Computed values

r2SCAN+rVV10 gives an isolated Ni adatom on F-passivated Si(111) with one F per top-layer Si atom (remark: the saddle lies beneath the surface; an idealized termination) a distance to the closest Si atom at the transition state for the easiest surface hop of 2.27 Å, an adatom height at the transition state of the easiest hop, relative to the clean surface's outermost atom of -4.01 Å, an atoms-in-molecules (AIM) charge at the saddle point of the minimum-barrier hop of -0.11 e and an abs(μ_spin) on the adatom (Hirshfeld, easiest-hop saddle) of 0.00 μ_B.